DFT results

Ga₅In₃S₄Se₄ [P1, no. 1], neutral interstitial O atom (Oᵢ), cell size N_atoms = 32
functional: HSE06+D3(BJ)
calculated widest gap in the density of states around E_F: 1.840 eV
calculated HOMO-LUMO energy gap ΔE_HL: 1.840 eV

Y5ErO9 [P31m], middle pair
functional: HISS
remark: doubtful
calculated widest gap in the density of states around E_F: 6.582 eV
calculated HOMO-LUMO energy gap ΔE_HL: 6.582 eV